Relaxed structures from a DFT study of interstitial Al at the C core of the basal 30° Shockley partial in SiC (P63mc)

They can include metastable forms and reference structures, such as a clean host or a free molecule. Learned potentials proposed many of the starting structures, and made any amorphous part.

The defect in the dipole's cell (AlC448Si448, charge -3), relaxed in r2SCAN:
897
Lattice="19.1785 -20.1684 -0.681 18.2296 20.1684 0.7312 0 0 12.3107" pbc="T T T"
Si 20.825 -2.204 0.143
C 15.436 -0.352 0.088
C 17.261 -17.96 0.194
Si 20.824 -17.336 0.194
Si 19.112 -4.736 0.242
C 19.064 -2.842 0.172
C 24.437 -2.803 0.192
Si 15.505 -2.24 0.212
Si 26.212 -2.139 0.202
C 15.548 -15.438 0.295
C 20.88 -15.443 0.253
Si 19.108 -14.816 0.267
C 19.141 -12.917 0.305
C 24.497 -12.925 0.32
Si 15.586 -12.295 0.34
Si 20.924 -12.295 0.302
C 15.594 -10.41 0.338
C 20.933 -10.4 0.311
Si 17.372 -9.78 0.314
Si 22.714 -9.766 0.329
C 17.369 -7.889 0.296
C 22.709 -7.863 0.322
Si 15.589 -7.274 0.315
Si 20.922 -7.249 0.292
C 15.578 -5.396 0.29
C 20.904 -5.358 0.252
Si 13.796 -4.782 0.341
Si 24.477 -4.699 0.284
C 13.771 -2.913 0.318
C 13.806 -12.908 0.38
C 10.257 -10.392 0.443
C 26.286 -10.403 0.384
Si 12.038 -9.777 0.391
Si 28.069 -9.773 0.446
C 12.036 -7.898 0.375
Si 10.257 -7.28 0.434
Si 26.286 -7.215 0.393
C 10.258 -5.415 0.445
C 26.284 -5.302 0.362
C 10.321 -0.43 0.35
C 28.067 -7.86 0.473
Si 8.494 -4.765 0.524
Si 29.896 -4.704 0.543
Si 10.272 -2.269 0.454
Si 12.028 0.09 0.493
C 31.673 -5.358 0.595
C 8.502 -2.889 0.58
C 29.939 -2.807 0.605
C 3.218 -2.846 0.669
Si 5.001 -2.215 0.659
Si 31.753 -2.194 0.691
C 5.058 -0.324 0.741
Si 8.684 0.251 0.741
C 31.876 -0.302 0.839
Si 3.315 0.314 0.77
Si 35.414 0.321 0.84
Si 30.142 0.344 0.915
C 3.413 2.203 0.87
Si 7.027 2.792 0.94
C 8.816 2.142 0.996
C 30.198 2.239 1.031
Si 33.734 2.842 0.967
C 7.075 4.693 0.993
Si 5.291 5.336 0.965
Si 7.107 7.858 1.042
Si 28.48 2.97 1.148
Si 10.685 5.286 1.106
Si 32.016 5.368 1.08
C 10.688 7.204 1.115
C 12.488 4.653 1.206
C 28.487 4.825 1.171
Si 26.71 5.419 1.248
C 26.708 7.296 1.242
Si 12.469 7.837 1.186
Si 28.489 7.903 1.186
C 12.464 9.742 1.204
Si 24.929 10.404 1.239
C 24.931 12.284 1.238
Si 12.472 12.916 1.243
C 24.997 2.251 1.32
Si 12.517 2.747 1.283
C 17.862 4.717 1.347
C 23.18 4.751 1.325
Si 16.069 5.331 1.306
Si 21.402 5.369 1.342
C 16.049 7.231 1.269
C 21.383 7.261 1.31
Si 17.824 7.866 1.297
Si 23.154 7.897 1.289
C 17.816 9.757 1.289
C 23.15 9.776 1.273
Si 14.246 10.379 1.253
Si 19.596 10.395 1.294
C 14.252 12.281 1.277
C 19.603 12.288 1.303
Si 17.827 12.91 1.308
Si 23.162 12.914 1.279
C 17.852 14.798 1.341
C 23.177 14.794 1.311
Si 16.08 15.433 1.339
Si 21.413 15.433 1.343
Si 25.078 0.351 1.442
C 14.348 2.157 1.392
C 19.708 2.211 1.424
Si 17.914 2.826 1.415
Si 23.223 2.863 1.374
C 16.129 17.327 1.401
Si 17.919 17.963 1.419
C 23.349 -0.3 1.532
Si 19.818 0.315 1.539
C 17.993 19.855 1.498
C 18.08 -0.33 1.583
Si 14.579 0.262 1.636
C 19.922 -17.962 1.719
Si 18.16 -17.332 1.741
C 21.739 -2.827 1.704
Si 18.163 -2.219 1.701
Si 23.507 -2.184 1.696
C 18.21 -15.442 1.8
Si 16.444 -14.812 1.834
Si 21.784 -14.817 1.802
C 21.816 -12.915 1.839
Si 18.252 -12.297 1.848
Si 20.04 -9.774 1.847
C 20.036 -7.877 1.833
Si 18.253 -7.262 1.829
C 18.237 -5.375 1.795
C 23.587 -5.337 1.826
Si 16.45 -4.754 1.812
Si 21.788 -4.722 1.784
C 16.413 -2.862 1.755
C 27.208 -2.724 1.821
C 16.471 -12.917 1.871
Si 12.926 -12.28 1.929
Si 23.603 -12.297 1.857
C 12.928 -10.402 1.922
C 18.262 -10.408 1.851
C 23.609 -10.397 1.873
Si 14.707 -9.782 1.882
Si 25.393 -9.762 1.914
C 14.705 -7.898 1.863
C 25.39 -7.849 1.921
Si 12.924 -7.284 1.904
Si 23.6 -7.233 1.865
C 12.92 -5.417 1.897
Si 27.194 -4.657 1.907
Si 12.894 -2.324 1.881
C 12.917 -0.455 1.898
Si 9.367 -9.768 1.991
C 9.367 -7.892 1.983
Si 7.595 -7.264 2.039
Si 28.966 -7.229 2.03
Si 11.143 -4.783 1.97
C 11.138 -2.922 1.986
C 7.603 -5.393 2.066
C 28.977 -5.323 2.051
Si 5.843 -4.742 2.119
Si 7.651 -2.227 2.148
Si 29.053 -2.161 2.146
Si 32.581 -4.728 2.159
C 5.867 -2.856 2.176
C 32.629 -2.831 2.228
Si 2.35 -2.207 2.221
C 7.704 -0.345 2.236
Si 34.429 -2.203 2.267
C 2.417 -0.315 2.295
Si 0.663 0.319 2.316
Si 5.978 0.297 2.288
C 34.513 -0.311 2.366
Si 32.758 0.329 2.405
Si 27.636 0.549 2.352
C 6.097 2.186 2.442
Si 4.329 2.825 2.427
C 29.272 -0.296 2.459
C 32.839 2.215 2.5
C 4.381 4.719 2.487
Si 9.784 2.716 2.598
Si 31.09 2.858 2.572
C 9.789 4.646 2.613
C 31.122 4.747 2.624
Si 7.996 5.304 2.554
C 8.006 7.222 2.584
Si 9.79 7.842 2.646
C 27.617 2.367 2.711
Si 29.37 5.414 2.704
C 13.371 7.216 2.738
C 29.376 7.292 2.717
C 9.786 9.751 2.673
Si 11.568 10.383 2.736
C 11.63 2.126 2.816
Si 25.851 2.917 2.831
C 15.187 4.699 2.845
C 25.825 4.79 2.805
Si 13.387 5.31 2.761
Si 24.053 5.395 2.849
C 18.719 7.248 2.844
C 24.043 7.281 2.827
Si 15.15 7.852 2.796
Si 20.492 7.881 2.846
Si 25.819 7.905 2.787
C 15.142 9.748 2.798
C 20.486 9.767 2.831
C 25.816 9.779 2.771
Si 16.923 10.386 2.825
Si 22.263 10.404 2.816
C 11.569 12.293 2.766
C 16.93 12.283 2.841
C 22.269 12.291 2.82
Si 15.152 12.909 2.827
Si 20.497 12.915 2.844
C 22.357 2.228 2.932
Si 15.238 2.807 2.928
C 20.525 4.732 2.892
Si 18.741 5.353 2.881
C 15.177 14.8 2.861
C 20.518 14.799 2.876
Si 18.75 15.434 2.89
C 18.794 17.326 2.948
C 26.056 -0.249 2.997
C 17.045 2.196 2.966
Si 20.576 2.844 2.951
C 20.714 -0.315 3.1
Si 17.195 0.299 3.113
Si 22.454 0.333 3.052
Si 20.825 -2.203 3.223
C 15.479 -0.352 3.179
Si 11.815 0.229 3.235
C 17.262 -17.96 3.27
Si 20.824 -17.336 3.271
C 20.88 -15.443 3.33
Si 19.108 -14.816 3.344
C 20.905 -5.358 3.331
Si 19.114 -4.736 3.322
C 19.067 -2.842 3.253
C 24.453 -2.79 3.269
Si 15.523 -2.243 3.293
Si 26.24 -2.119 3.286
C 15.548 -15.438 3.371
C 19.141 -12.917 3.383
C 24.497 -12.923 3.397
Si 15.587 -12.295 3.417
Si 20.924 -12.295 3.379
C 15.595 -10.41 3.416
C 20.933 -10.401 3.388
Si 17.372 -9.781 3.392
Si 22.714 -9.766 3.406
C 17.37 -7.89 3.374
C 22.709 -7.864 3.4
Si 15.591 -7.275 3.393
Si 20.922 -7.249 3.37
C 15.582 -5.398 3.369
C 26.286 -5.302 3.438
Si 13.801 -4.789 3.421
Si 24.483 -4.692 3.361
C 13.789 -2.919 3.397
C 13.807 -12.908 3.457
C 10.256 -10.392 3.52
C 26.287 -10.403 3.46
Si 12.037 -9.777 3.47
Si 28.07 -9.772 3.523
C 12.035 -7.899 3.454
Si 10.258 -7.274 3.512
Si 26.287 -7.214 3.469
C 10.259 -5.405 3.526
C 28.067 -7.859 3.55
Si 8.491 -4.763 3.601
Si 29.895 -4.705 3.626
Si 10.257 -2.252 3.552
C 10.252 -0.473 3.571
C 31.672 -5.358 3.674
C 8.493 -2.898 3.658
C 3.22 -2.845 3.746
C 29.935 -2.809 3.695
Si 5.005 -2.214 3.733
Si 31.748 -2.19 3.776
C 5.067 -0.323 3.813
Si 8.666 0.247 3.795
Si 3.319 0.314 3.845
C 31.856 -0.299 3.937
Si 35.415 0.321 3.915
C 3.412 2.203 3.946
Si 30.102 0.352 4.01
Si 7.031 2.793 4.009
Si 33.735 2.842 4.043
Si 5.291 5.338 4.041
C 8.812 2.141 4.064
C 30.201 2.238 4.115
C 7.074 4.695 4.068
Si 7.108 7.857 4.118
Si 28.474 2.926 4.236
Si 10.689 5.29 4.179
Si 32.017 5.368 4.157
C 10.688 7.209 4.193
Si 12.534 2.791 4.348
C 12.498 4.686 4.29
C 28.483 4.801 4.253
Si 26.712 5.413 4.326
C 16.049 7.235 4.349
C 26.709 7.293 4.319
Si 12.469 7.842 4.266
Si 28.488 7.905 4.263
C 12.464 9.745 4.283
C 23.151 9.777 4.35
Si 14.247 10.381 4.331
Si 24.929 10.406 4.316
C 24.932 12.287 4.315
Si 12.472 12.916 4.321
C 24.997 2.26 4.395
C 17.862 4.719 4.428
C 23.18 4.753 4.403
Si 16.069 5.336 4.388
Si 21.402 5.37 4.419
C 21.383 7.262 4.387
Si 17.825 7.868 4.376
Si 23.154 7.897 4.366
C 17.817 9.758 4.367
Si 19.596 10.395 4.371
C 14.252 12.282 4.355
C 19.603 12.288 4.381
Si 17.827 12.911 4.386
Si 23.162 12.915 4.356
C 17.851 14.798 4.419
C 23.178 14.795 4.388
Si 16.08 15.433 4.416
Si 21.414 15.433 4.42
Si 25.116 0.368 4.504
C 14.358 2.181 4.47
C 19.708 2.212 4.506
Si 17.914 2.829 4.499
Si 23.224 2.865 4.45
C 16.129 17.327 4.477
Si 17.919 17.963 4.495
C 23.368 -0.291 4.595
Si 19.818 0.316 4.625
C 17.992 19.855 4.572
C 12.849 -0.394 4.7
C 18.081 -0.328 4.674
Si 14.541 0.282 4.669
C 19.921 -17.962 4.797
Si 18.159 -17.332 4.818
C 16.417 -2.859 4.838
C 21.743 -2.824 4.782
Si 18.165 -2.217 4.783
Si 23.511 -2.176 4.77
C 18.209 -15.442 4.878
Si 16.443 -14.812 4.912
Si 21.782 -14.816 4.878
C 16.471 -12.917 4.949
C 21.815 -12.914 4.917
Si 18.252 -12.297 4.926
Si 23.602 -12.295 4.934
C 18.262 -10.407 4.93
Si 20.04 -9.773 4.925
C 14.704 -7.896 4.941
C 20.036 -7.877 4.911
Si 18.253 -7.261 4.907
Si 23.6 -7.233 4.941
C 18.237 -5.374 4.873
C 23.588 -5.337 4.9
Si 16.452 -4.751 4.892
Si 21.79 -4.72 4.862
C 27.2 -2.735 4.902
Si 12.878 -2.267 4.91
Si 12.926 -12.279 5.006
C 12.929 -10.402 5
C 23.609 -10.395 4.95
Si 14.706 -9.781 4.96
Si 25.393 -9.761 4.991
C 25.39 -7.848 4.998
Si 12.922 -7.282 4.982
C 12.917 -5.413 4.973
Si 27.191 -4.661 4.985
Si 9.367 -9.768 5.068
C 9.366 -7.892 5.059
Si 7.594 -7.263 5.117
Si 28.966 -7.23 5.108
C 7.603 -5.39 5.146
C 28.975 -5.326 5.129
Si 11.143 -4.773 5.054
C 11.135 -2.906 5.079
Si 5.841 -4.742 5.196
Si 32.583 -4.729 5.236
Si 7.647 -2.228 5.216
Si 29.024 -2.15 5.226
C 5.865 -2.856 5.256
C 32.635 -2.834 5.304
Si 2.348 -2.207 5.296
Si 34.432 -2.204 5.343
C 7.699 -0.344 5.31
C 2.412 -0.315 5.368
C 34.522 -0.312 5.442
Si 0.659 0.319 5.392
Si 5.969 0.299 5.365
C 29.159 -0.266 5.52
Si 32.771 0.33 5.473
C 6.091 2.189 5.513
Si 4.323 2.827 5.502
C 32.843 2.216 5.578
Si 9.766 2.731 5.649
Si 31.095 2.861 5.647
C 4.379 4.721 5.563
Si 7.99 5.311 5.628
C 9.783 4.654 5.686
C 31.123 4.749 5.701
C 8.004 7.226 5.662
Si 9.788 7.846 5.723
C 11.62 2.152 5.849
C 27.588 2.371 5.785
Si 13.385 5.319 5.844
Si 29.372 5.417 5.773
C 13.371 7.224 5.821
C 29.377 7.294 5.791
C 9.786 9.754 5.751
C 25.816 9.779 5.847
Si 11.568 10.385 5.814
C 11.569 12.294 5.844
Si 25.837 2.928 5.905
C 15.184 4.705 5.928
C 25.819 4.797 5.884
Si 24.05 5.399 5.927
C 18.72 7.249 5.923
C 24.041 7.283 5.904
Si 15.15 7.855 5.876
Si 20.493 7.881 5.924
Si 25.818 7.905 5.863
C 15.143 9.75 5.877
C 20.486 9.767 5.909
Si 16.924 10.387 5.903
Si 22.263 10.404 5.893
C 16.931 12.284 5.919
C 22.269 12.291 5.897
Si 15.152 12.909 5.905
Si 20.496 12.915 5.921
C 15.178 14.799 5.939
Si 11.827 0.256 6.031
C 17.035 2.199 6.048
C 22.36 2.228 6.011
Si 15.228 2.812 6.011
Si 20.578 2.844 6.031
C 20.526 4.733 5.97
Si 18.742 5.354 5.961
C 20.517 14.799 5.953
Si 18.749 15.434 5.967
C 18.792 17.326 6.024
C 25.95 -0.288 6.052
Si 22.464 0.333 6.124
Si 27.591 0.553 6.148
C 15.425 -0.338 6.243
C 20.719 -0.315 6.18
Si 17.159 0.302 6.188
C 17.262 -17.96 6.349
Si 20.822 -17.334 6.348
C 19.067 -2.84 6.334
C 24.437 -2.803 6.349
Si 20.827 -2.203 6.303
C 15.548 -15.438 6.45
C 20.879 -15.442 6.408
Si 19.107 -14.815 6.422
Si 20.922 -7.249 6.448
C 15.576 -5.39 6.445
C 20.905 -5.358 6.409
Si 19.113 -4.735 6.4
Si 24.478 -4.699 6.44
C 13.772 -2.891 6.447
Si 15.506 -2.228 6.364
Si 26.212 -2.139 6.358
C 13.806 -12.908 6.535
C 19.14 -12.916 6.46
C 24.494 -12.92 6.475
Si 15.586 -12.295 6.495
Si 20.924 -12.294 6.457
C 15.594 -10.409 6.494
C 20.933 -10.4 6.466
C 26.285 -10.401 6.538
Si 12.038 -9.776 6.547
Si 17.371 -9.779 6.47
Si 22.714 -9.765 6.484
C 12.035 -7.897 6.532
C 17.368 -7.888 6.451
C 22.71 -7.863 6.478
Si 15.588 -7.27 6.47
Si 26.286 -7.214 6.548
C 26.284 -5.302 6.517
Si 13.796 -4.769 6.487
C 10.257 -10.392 6.597
Si 28.069 -9.771 6.601
C 28.067 -7.858 6.629
Si 10.256 -7.278 6.587
C 10.256 -5.411 6.599
Si 10.274 -2.249 6.648
Si 8.494 -4.759 6.677
Si 29.896 -4.703 6.699
C 8.504 -2.875 6.733
C 31.673 -5.357 6.751
C 3.214 -2.846 6.822
C 29.939 -2.807 6.76
Si 4.995 -2.214 6.808
Si 31.753 -2.194 6.846
C 10.298 -0.366 6.783
C 5.044 -0.322 6.881
Si 3.305 0.316 6.918
Si 8.595 0.278 6.854
C 31.876 -0.302 6.995
Si 35.414 0.321 6.995
C 3.41 2.205 7.023
Si 30.142 0.344 7.07
C 8.781 2.161 7.125
Si 7.007 2.809 7.08
Si 33.734 2.842 7.122
C 7.065 4.705 7.144
Si 5.285 5.343 7.117
C 30.198 2.239 7.187
Si 32.016 5.368 7.235
Si 7.104 7.862 7.194
Si 28.48 2.97 7.304
C 28.487 4.825 7.327
Si 10.678 5.296 7.253
C 10.685 7.213 7.27
Si 12.467 7.844 7.346
Si 28.489 7.903 7.341
Si 12.495 2.78 7.409
C 12.482 4.679 7.366
Si 26.71 5.419 7.404
C 16.05 7.236 7.427
C 26.708 7.296 7.397
Si 23.154 7.897 7.445
C 12.463 9.747 7.362
C 17.817 9.758 7.445
C 23.15 9.776 7.428
Si 14.247 10.381 7.41
Si 19.596 10.396 7.449
Si 24.928 10.404 7.393
C 14.252 12.283 7.433
C 24.931 12.285 7.391
Si 12.472 12.917 7.399
Si 23.161 12.914 7.433
C 24.998 2.251 7.476
Si 23.224 2.864 7.531
C 17.861 4.719 7.506
C 23.181 4.752 7.481
Si 16.069 5.336 7.467
Si 21.403 5.369 7.498
C 21.384 7.262 7.466
Si 17.825 7.868 7.454
C 19.603 12.288 7.458
Si 17.827 12.911 7.464
C 17.851 14.799 7.497
C 23.175 14.794 7.464
Si 16.08 15.433 7.494
Si 21.411 15.433 7.497
Si 25.079 0.351 7.599
C 14.323 2.185 7.551
C 19.704 2.211 7.583
Si 17.911 2.827 7.577
C 16.128 17.327 7.556
Si 17.919 17.963 7.574
C 12.782 -0.392 7.696
C 18.057 -0.327 7.747
C 23.35 -0.3 7.689
Si 14.47 0.287 7.749
Si 19.805 0.315 7.7
C 17.993 19.855 7.652
C 19.922 -17.961 7.875
Si 18.16 -17.331 7.897
Si 21.788 -4.722 7.941
C 16.401 -2.852 7.912
C 21.74 -2.827 7.862
Si 18.153 -2.216 7.859
Si 23.508 -2.184 7.853
C 18.21 -15.442 7.955
Si 16.444 -14.812 7.989
Si 21.781 -14.815 7.957
C 16.471 -12.917 8.026
C 21.815 -12.914 7.995
Si 18.252 -12.296 8.004
Si 23.601 -12.295 8.013
C 18.261 -10.406 8.007
C 23.609 -10.395 8.029
Si 14.706 -9.779 8.037
Si 20.039 -9.772 8.003
C 14.703 -7.894 8.018
C 20.034 -7.875 7.989
Si 18.25 -7.258 7.984
Si 23.6 -7.233 8.021
C 12.92 -5.405 8.047
C 18.232 -5.371 7.95
C 23.587 -5.337 7.981
Si 16.445 -4.744 7.968
C 27.209 -2.724 7.977
Si 12.862 -2.248 7.97
Si 12.926 -12.279 8.084
C 12.929 -10.402 8.078
Si 9.366 -9.769 8.145
Si 25.392 -9.761 8.069
C 9.365 -7.893 8.135
C 25.389 -7.848 8.076
Si 12.925 -7.277 8.059
Si 11.144 -4.791 8.123
Si 27.194 -4.657 8.062
C 11.134 -2.933 8.143
Si 7.593 -7.266 8.191
Si 28.966 -7.228 8.186
C 7.599 -5.393 8.216
C 28.977 -5.323 8.206
Si 5.836 -4.745 8.272
Si 32.581 -4.728 8.314
C 5.855 -2.86 8.329
Si 7.629 -2.237 8.293
Si 29.053 -2.161 8.302
C 32.629 -2.831 8.384
Si 2.349 -2.207 8.375
Si 34.429 -2.203 8.422
C 2.416 -0.315 8.45
C 7.64 -0.347 8.358
Si 11.198 0.204 8.367
Si 5.93 0.303 8.433
C 34.514 -0.311 8.522
Si 0.662 0.319 8.472
Si 27.637 0.549 8.507
C 29.273 -0.297 8.614
Si 32.759 0.329 8.56
C 6.088 2.191 8.593
Si 4.32 2.83 8.582
C 4.377 4.723 8.642
C 32.839 2.215 8.656
Si 9.709 2.776 8.714
Si 31.091 2.858 8.728
Si 7.975 5.323 8.706
C 7.997 7.232 8.74
C 9.759 4.674 8.761
C 31.122 4.747 8.779
Si 9.786 7.844 8.801
C 9.785 9.752 8.829
C 11.489 2.091 8.858
C 27.617 2.367 8.867
Si 13.381 5.308 8.915
Si 29.37 5.415 8.859
C 13.369 7.216 8.897
C 29.377 7.293 8.872
Si 25.819 7.905 8.942
C 25.816 9.779 8.925
Si 11.567 10.385 8.893
C 11.569 12.294 8.922
Si 25.852 2.917 8.986
C 15.181 4.699 9.003
C 20.526 4.732 9.047
C 25.825 4.79 8.96
Si 18.742 5.353 9.038
Si 24.054 5.396 9.005
C 18.72 7.249 9
C 24.043 7.281 8.982
Si 15.149 7.852 8.954
Si 20.493 7.881 9.001
C 15.142 9.748 8.955
C 20.486 9.767 8.987
Si 16.923 10.386 8.981
Si 22.263 10.404 8.971
C 16.93 12.283 8.997
C 22.269 12.291 8.975
Si 15.152 12.909 8.983
Si 20.496 12.915 8.999
C 15.177 14.8 9.017
C 20.517 14.799 9.031
Si 18.75 15.434 9.046
C 17.027 2.197 9.123
C 22.356 2.227 9.088
Si 15.22 2.804 9.083
Si 20.575 2.843 9.107
C 18.793 17.326 9.103
C 26.058 -0.249 9.152
Si 22.45 0.333 9.207
C 15.379 -0.341 9.321
C 20.708 -0.316 9.254
Si 17.13 0.299 9.264
C 17.262 -17.96 9.426
Si 20.823 -17.335 9.428
C 19.061 -2.842 9.408
C 24.454 -2.79 9.425
Si 15.489 -2.225 9.442
Si 20.821 -2.204 9.378
Si 26.24 -2.12 9.442
C 15.549 -15.438 9.527
C 20.879 -15.442 9.486
Si 19.107 -14.816 9.5
C 19.14 -12.917 9.538
Si 20.924 -12.294 9.536
C 20.932 -10.4 9.544
Si 17.37 -9.777 9.547
C 17.365 -7.884 9.529
Si 15.584 -7.265 9.547
Si 20.921 -7.249 9.526
C 15.567 -5.381 9.522
C 20.903 -5.358 9.486
Si 19.111 -4.735 9.477
Si 24.484 -4.693 9.517
C 13.743 -2.854 9.535
C 13.807 -12.908 9.613
C 24.496 -12.923 9.553
Si 15.587 -12.294 9.573
C 15.594 -10.409 9.571
C 26.285 -10.4 9.617
Si 12.038 -9.776 9.624
Si 22.714 -9.766 9.562
C 12.035 -7.897 9.607
C 22.708 -7.864 9.555
Si 26.287 -7.214 9.625
C 26.286 -5.302 9.593
Si 13.783 -4.75 9.569
C 10.134 -0.523 9.597
C 10.256 -10.391 9.675
Si 28.069 -9.772 9.679
C 28.067 -7.859 9.706
Si 10.255 -7.281 9.665
C 10.253 -5.415 9.675
Si 10.243 -2.329 9.698
C 31.672 -5.358 9.829
Si 8.479 -4.779 9.755
Si 29.895 -4.705 9.781
C 8.473 -2.911 9.808
C 3.217 -2.846 9.901
C 29.935 -2.809 9.851
Si 4.999 -2.216 9.891
Si 31.748 -2.19 9.931
Si 8.52 0.23 9.913
C 5.06 -0.323 9.974
Si 3.313 0.314 10.004
C 31.856 -0.299 10.092
Si 35.416 0.321 10.071
C 3.412 2.204 10.103
Si 30.102 0.352 10.165
C 8.805 2.126 10.213
Si 7.012 2.794 10.17
Si 33.735 2.842 10.198
C 7.071 4.694 10.225
Si 5.286 5.339 10.198
C 30.201 2.238 10.271
Si 10.677 5.285 10.327
Si 32.018 5.369 10.313
C 10.686 7.205 10.347
Si 7.104 7.863 10.274
Si 28.474 2.926 10.391
C 12.474 4.638 10.421
C 28.483 4.801 10.408
Si 12.467 7.839 10.421
Si 28.488 7.905 10.418
C 12.463 9.743 10.439
C 24.997 2.26 10.55
Si 12.5 2.72 10.465
Si 16.068 5.332 10.541
Si 26.712 5.413 10.482
C 16.049 7.232 10.504
C 21.384 7.262 10.543
C 26.709 7.294 10.475
Si 17.824 7.867 10.531
Si 23.154 7.897 10.522
C 17.816 9.757 10.522
C 23.15 9.777 10.505
Si 14.246 10.379 10.487
Si 19.596 10.395 10.527
Si 24.929 10.405 10.471
C 14.252 12.282 10.511
C 19.603 12.288 10.536
C 24.932 12.286 10.469
Si 12.472 12.916 10.477
Si 17.827 12.91 10.542
Si 23.161 12.914 10.512
C 23.177 14.793 10.543
C 14.323 2.163 10.618
Si 23.224 2.864 10.605
C 17.861 4.717 10.582
C 23.18 4.752 10.558
Si 21.403 5.37 10.574
C 17.852 14.798 10.574
Si 16.081 15.433 10.572
Si 21.412 15.432 10.575
C 16.129 17.327 10.633
C 23.368 -0.292 10.747
Si 25.116 0.368 10.658
C 19.703 2.21 10.659
Si 17.91 2.825 10.651
Si 17.92 17.963 10.652
C 17.994 19.855 10.729
C 18.058 -0.331 10.813
Si 19.803 0.314 10.772
C 21.742 -2.824 10.935
Si 18.152 -2.219 10.932
Si 23.511 -2.177 10.924
Si 14.446 0.265 10.852
Al 11.008 0.394 10.906
C 19.921 -17.962 10.953
Si 18.16 -17.332 10.974
C 18.21 -15.442 11.033
Si 21.783 -14.817 11.035
C 18.232 -5.372 11.027
Si 16.444 -4.747 11.044
Si 21.789 -4.72 11.016
C 16.399 -2.857 10.984
Si 16.443 -14.812 11.067
C 16.471 -12.917 11.104
C 21.816 -12.915 11.073
Si 18.252 -12.297 11.081
Si 23.603 -12.297 11.091
C 18.261 -10.406 11.084
C 23.609 -10.396 11.107
Si 14.707 -9.78 11.114
Si 20.039 -9.773 11.08
Si 25.392 -9.761 11.148
C 14.704 -7.895 11.095
C 20.034 -7.876 11.066
Si 12.925 -7.279 11.135
Si 18.25 -7.259 11.062
Si 23.6 -7.233 11.097
C 12.92 -5.409 11.125
C 23.588 -5.337 11.055
Si 27.192 -4.661 11.14
C 27.2 -2.735 11.058
Si 12.859 -2.258 11.113
Si 12.926 -12.279 11.161
C 12.929 -10.402 11.155
Si 9.367 -9.77 11.223
C 9.366 -7.894 11.215
C 25.39 -7.848 11.154
Si 11.142 -4.795 11.203
C 11.127 -2.941 11.214
C 12.795 -0.414 11.183
Si 7.594 -7.268 11.274
Si 28.966 -7.23 11.264
C 7.6 -5.397 11.303
C 28.975 -5.327 11.285
Si 5.839 -4.746 11.353
Si 32.583 -4.729 11.391
C 5.861 -2.86 11.411
Si 7.64 -2.24 11.382
Si 29.024 -2.15 11.381
C 32.635 -2.835 11.459
Si 2.349 -2.207 11.454
Si 34.432 -2.204 11.499
C 7.696 -0.354 11.486
C 2.415 -0.315 11.529
Si 5.968 0.294 11.535
C 34.522 -0.312 11.597
Si 0.661 0.319 11.55
Si 32.771 0.33 11.629
C 29.159 -0.266 11.675
C 6.095 2.185 11.678
C 32.843 2.216 11.733
Si 4.326 2.826 11.663
C 4.38 4.719 11.721
Si 9.742 2.766 11.839
Si 31.095 2.861 11.802
C 9.775 4.665 11.844
Si 7.982 5.316 11.788
C 8.002 7.227 11.816
C 27.588 2.37 11.94
C 31.123 4.749 11.856
Si 29.372 5.417 11.928
C 29.377 7.294 11.946
Si 9.789 7.841 11.879
C 9.786 9.75 11.906
C 11.579 2.111 12
C 25.819 4.797 12.039
Si 13.379 5.288 11.986
C 13.367 7.203 11.969
Si 15.146 7.847 12.029
Si 25.818 7.905 12.019
C 15.14 9.744 12.032
C 25.816 9.779 12.003
Si 11.568 10.384 11.97
Si 22.263 10.403 12.049
C 11.569 12.292 12
Si 25.837 2.928 12.06
C 15.181 4.69 12.077
C 20.527 4.732 12.124
Si 18.743 5.352 12.114
Si 24.05 5.399 12.082
C 18.72 7.248 12.077
C 24.041 7.283 12.059
Si 20.493 7.881 12.079
C 20.486 9.767 12.065
Si 16.922 10.384 12.058
C 16.93 12.282 12.074
C 22.269 12.291 12.053
Si 15.152 12.908 12.06
Si 20.497 12.914 12.077
C 15.178 14.799 12.094
C 20.518 14.799 12.109
Si 18.75 15.434 12.123
C 25.949 -0.288 12.206
C 17.033 2.193 12.197
C 22.36 2.227 12.164
Si 15.222 2.795 12.155
Si 20.578 2.842 12.183
C 18.793 17.326 12.181
C 20.717 -0.316 12.325
Si 17.163 0.295 12.338
Si 22.463 0.333 12.274
Si 27.59 0.553 12.303
